Al4Si2SeS (Aem2) | DFT-LDA (remark: doubtful: it includes the strain energy of another functional's geometry) | energy relative to the I-4 ordering 30.74 meV atom⁻¹